Computed values

Fe<sub>6</sub>Pd<sub>5</sub>Pt (Immm, No. 71) | DFT-r2SCAN | site moments (Pt) 0.44 μB
Mn<sub>2</sub>Ni<sub>3</sub>Pt<sub>3</sub> (Pmmm, No. 47) | DFT-r2SCAN | site moments (Mn) 3.82 μB
RbCuMnCl<sub>5</sub> (C2/c, No. 15) | r²SCAN+U+rVV10 | site moments (Cu) -0.53 μB | site moments (Mn) 4.37 μB
Mn<sub>2</sub>Ru (Cmcm, No. 63) | DFT-r2SCAN | site moments (Ru) 0.10 μB
monoclinic Ca₂Rb₃S₆U (C2/m, no. 12) | r²SCAN+rVV10 | site moments (U) 1.21 μB
tetragonal ordered Sr₀.₅Ca₀.₅Y (P4mm) | DFT-r2SCAN | site moments (Ca) -0.10 μB
Li2LaPuO2Se2 (P4mm) | DFT-r2SCAN | site moments (Pu) 4.37 μB
Cs<sub>2</sub>RbCu<sub>2</sub>Br<sub>6</sub> (C2/m, No. 12) | r²SCAN+rVV10 | site moments (Cu) 0.30 μB
Rb<sub>4</sub>Cu<sub>3</sub>HgF<sub>12</sub> (Im-3m, No. 229) | DFT-r2SCAN | site moments (Cu) 0.76 μB
MoCr<sub>2</sub>Pt<sub>9</sub> (P4/mmm, No. 123) | DFT-r2SCAN | site moments (Mo) 0.78 μB | site moments (Cr) 3.24 μB
monoclinic Cu₂Se₄Tl₂U (C2/m, no. 12) | r²SCAN+rVV10 | site moments (Cu) -0.03 μB | site moments (U) 2.02 μB
GdSiBO<sub>5</sub> (P3<sub>1</sub>, No. 144) | DFT-r2SCAN | site moments (Gd) 6.88 μB